First-principles data

AuCFeY₂ in P4/mmm by r²SCAN → Im ε_inter at ħω = 0.5 eV 49, Im ε_inter at ħω = 0.75 eV 28, Im ε_inter at ħω = 1 eV 22, Im ε_inter at ħω = 1.25 eV 14, Im ε_inter at ħω = 1.5 eV 9.8, Im ε_inter at ħω = 2 eV 19
PtRh₄Sc₅ in P4/mmm by r²SCAN → Im ε_inter at ħω = 0.5 eV 83, Im ε_inter at ħω = 0.75 eV 48, Im ε_inter at ħω = 1 eV 32, Im ε_inter at ħω = 1.25 eV 21, Im ε_inter at ħω = 1.5 eV 16, Im ε_inter at ħω = 2 eV 9.2
Ag₁₂Au₃Ga in P4/mmm by r²SCAN → Im ε_inter at ħω = 3 eV 2.3, Im ε_inter at ħω = 5 eV 4.3
Bi₂Ge₂Y₅ in Cmce by r²SCAN+rVV10 → Im ε_inter at ħω = 3 eV 10, Im ε_inter at ħω = 5 eV 10
FeNbRuZn in I4̄m2 by r²SCAN → Im ε_inter at ħω = 3 eV 26, Im ε_inter at ħω = 5 eV 9.7
ScMg3Zr2 in C2/m by r²SCAN → Im ε_inter at ħω = 3 eV 13, Im ε_inter at ħω = 5 eV 4.9
Au₃Bi₄Pd in Pmm2 by r²SCAN → Im ε_inter at ħω = 0.5 eV 89, Im ε_inter at ħω = 0.75 eV 51, Im ε_inter at ħω = 1 eV 36, Im ε_inter at ħω = 1.25 eV 31, Im ε_inter at ħω = 1.5 eV 31, Im ε_inter at ħω = 2 eV 21
FeGeRuV in F4̄3m by r²SCAN → Im ε_inter at ħω = 0.5 eV 49, Im ε_inter at ħω = 0.75 eV 41, Im ε_inter at ħω = 1 eV 44, Im ε_inter at ħω = 1.25 eV 35, Im ε_inter at ħω = 1.5 eV 29, Im ε_inter at ħω = 2 eV 27
Mo₂W in Cmmm by r²SCAN → Im ε_inter at ħω = 3 eV 24, Im ε_inter at ħω = 5 eV 26
Au₂LaSr in Fm3̄m by r²SCAN → Im ε_inter at ħω = 3 eV 3.0, Im ε_inter at ħω = 5 eV 6.2
RhS₆Ta₂ in C2/m by r²SCAN+rVV10 → Im ε_inter at ħω = 0.5 eV 10, Im ε_inter at ħω = 0.75 eV 9.5, Im ε_inter at ħω = 1 eV 5.0, Im ε_inter at ħω = 1.25 eV 4.0, Im ε_inter at ħω = 1.5 eV 4.3, Im ε_inter at ħω = 2 eV 5.9
Bi₂P₂PdPt₇ in I4/mmm by r²SCAN → Im ε_inter at ħω = 3 eV 13, Im ε_inter at ħω = 5 eV 5.8
InRu₆Zr₅ in Immm by r²SCAN → Im ε_inter at ħω = 0.5 eV 25, Im ε_inter at ħω = 0.75 eV 23, Im ε_inter at ħω = 1 eV 24, Im ε_inter at ħω = 1.25 eV 29, Im ε_inter at ħω = 1.5 eV 28, Im ε_inter at ħω = 2 eV 23
AgAu₆Sn₂ in C2/m by r²SCAN → Im ε_inter at ħω = 0.5 eV 111, Im ε_inter at ħω = 0.75 eV 71, Im ε_inter at ħω = 1 eV 52, Im ε_inter at ħω = 1.25 eV 36, Im ε_inter at ħω = 1.5 eV 26, Im ε_inter at ħω = 2 eV 18
BaPdRhSi₂ in I4̄m2 by r²SCAN → Im ε_inter at ħω = 0.5 eV 39, Im ε_inter at ħω = 0.75 eV 20, Im ε_inter at ħω = 1 eV 15, Im ε_inter at ħω = 1.25 eV 15, Im ε_inter at ħω = 1.5 eV 20, Im ε_inter at ħω = 2 eV 9.2
GaLa₈Zn₂ in C2/m by r²SCAN → Im ε_inter at ħω = 0.5 eV 96, Im ε_inter at ħω = 0.75 eV 66, Im ε_inter at ħω = 1 eV 49, Im ε_inter at ħω = 1.25 eV 41, Im ε_inter at ħω = 1.5 eV 35, Im ε_inter at ħω = 2 eV 25
CNb₂S₂ in R3̄m by r²SCAN+rVV10 → Im ε_inter at ħω = 0.5 eV 47, Im ε_inter at ħω = 0.75 eV 21, Im ε_inter at ħω = 1 eV 6.6, Im ε_inter at ħω = 1.25 eV 4.5, Im ε_inter at ħω = 1.5 eV 4.0, Im ε_inter at ħω = 2 eV 5.6
Co7Rh in P-6m2 by r²SCAN → Im ε_inter at ħω = 0.5 eV 45, Im ε_inter at ħω = 0.75 eV 28, Im ε_inter at ħω = 1 eV 27, Im ε_inter at ħω = 1.25 eV 44, Im ε_inter at ħω = 1.5 eV 48, Im ε_inter at ħω = 2 eV 36
AuBi₅Ca₆ in Cmmm by r²SCAN+rVV10 → Im ε_inter at ħω = 0.5 eV 12, Im ε_inter at ħω = 0.75 eV 12, Im ε_inter at ħω = 1 eV 13, Im ε_inter at ħω = 1.25 eV 25, Im ε_inter at ħω = 1.5 eV 21, Im ε_inter at ħω = 2 eV 10
B₂CoFe₂ in Immm by r²SCAN → Im ε_inter at ħω = 0.5 eV 45, Im ε_inter at ħω = 0.75 eV 44, Im ε_inter at ħω = 1 eV 34, Im ε_inter at ħω = 1.25 eV 26, Im ε_inter at ħω = 1.5 eV 25, Im ε_inter at ħω = 2 eV 20
NbTa₂Ti in P4/mmm by r²SCAN → Im ε_inter at ħω = 0.5 eV 152, Im ε_inter at ħω = 0.75 eV 59, Im ε_inter at ħω = 1 eV 32, Im ε_inter at ħω = 1.25 eV 21, Im ε_inter at ħω = 1.5 eV 14, Im ε_inter at ħω = 2 eV 8.2
RhIr5Al6 in Cmmm by r²SCAN → Im ε_inter at ħω = 0.5 eV 22, Im ε_inter at ħω = 0.75 eV 28, Im ε_inter at ħω = 1 eV 28, Im ε_inter at ħω = 1.25 eV 24, Im ε_inter at ħω = 1.5 eV 20, Im ε_inter at ħω = 2 eV 14
SeTe₅Y₄ in C2/m by r²SCAN+rVV10 → Im ε_inter at ħω = 3 eV 9.2, Im ε_inter at ħω = 5 eV 7.6
TcPt3 in I4/mmm by r²SCAN → Im ε_inter at ħω = 0.5 eV 138, Im ε_inter at ħω = 0.75 eV 127, Im ε_inter at ħω = 1 eV 114, Im ε_inter at ħω = 1.25 eV 90, Im ε_inter at ħω = 1.5 eV 69, Im ε_inter at ħω = 2 eV 37
Al₇NiY₂ in I4₁md by r²SCAN → Im ε_inter at ħω = 3 eV 21, Im ε_inter at ħω = 5 eV 6.7
ScFeNiSi2 in I-4m2 by r²SCAN → Im ε_inter at ħω = 0.5 eV 82, Im ε_inter at ħω = 0.75 eV 54, Im ε_inter at ħω = 1 eV 33, Im ε_inter at ħω = 1.25 eV 23, Im ε_inter at ħω = 1.5 eV 18, Im ε_inter at ħω = 2 eV 14
Al₆Hf₆N in Fd3̄m by r²SCAN → Im ε_inter at ħω = 3 eV 17, Im ε_inter at ħω = 5 eV 9.5
AgSr₂Zn in Amm2 by r²SCAN → Im ε_inter at ħω = 0.5 eV 73, Im ε_inter at ħω = 0.75 eV 51, Im ε_inter at ħω = 1 eV 27, Im ε_inter at ħω = 1.25 eV 20, Im ε_inter at ħω = 1.5 eV 13, Im ε_inter at ħω = 2 eV 8.4
Bi₂SrZn in I4/mmm by r²SCAN+rVV10 → Im ε_inter at ħω = 3 eV 19, Im ε_inter at ħω = 5 eV 9.2
AsCaPt in P6̄m2 by r²SCAN → Im ε_inter at ħω = 0.5 eV 18, Im ε_inter at ħω = 0.75 eV 3.2, Im ε_inter at ħω = 1 eV 3.4, Im ε_inter at ħω = 1.25 eV 22, Im ε_inter at ħω = 1.5 eV 21, Im ε_inter at ħω = 2 eV 8.9
Ni₆SnTi in P4/mmm by r²SCAN → Im ε_inter at ħω = 3 eV 15, Im ε_inter at ħω = 5 eV 6.6
AcHHgMg in P4/nmm by r²SCAN → Im ε_inter at ħω = 0.5 eV 32, Im ε_inter at ħω = 0.75 eV 26, Im ε_inter at ħω = 1 eV 19, Im ε_inter at ħω = 1.25 eV 9.2, Im ε_inter at ħω = 1.5 eV 4.6, Im ε_inter at ħω = 2 eV 18